Simulation summary

ordered Hf0.5Ti0.5O2 (C2/m, no. 12) | GGA-PBEsol (remark: doubtful) | directionally averaged hole effective mass (harmonic mean) 2.528 m₀
ZrGeSi2O8 (Pm) | GGA-PBEsol | directionally averaged hole effective mass (harmonic mean) 1.665 m₀